Calculated properties

Task: estimate the DFT (r2SCAN) result for Rh5B4 (No. 194) (at 20 GPa).
Answer: unit-cell parameter a 3.271 Å, unit-cell parameter c 19.65 Å, density 10.17 g cm⁻³, mean nearest-neighbour distance 2.089 Å, minimum distance from Rh to its nearest neighbors 2.043 Å and maximum first-shell Rh–neighbour separation r_max 2.235 Å
As measured, Rh5B4 (hexagonal, P63/mmc) at ambient pressure has a = 3.306, c = 20.394 Å and a density of 9.6 g/cm³ (theoretical density from lattice).